DFT results

RbKCuVSe4 (C2/c)
functional: r2SCAN+rVV10
modulus of rigidity (G): 10 GPa
Young's modulus E: 27 GPa

C₇Ti₈ (P4₃32), (100) slab
functional: DFT-r2SCAN
specific surface energy: 2.0 J m⁻²

Bi₄Pb₃Pd₃ (I4/m), (116) slab
functional: r2SCAN+rVV10
specific surface energy: 0.7 J m⁻²

CdAlO2 (R-3m), (01-15) surface
functional: r2SCAN+U
work function φ: 4.3 eV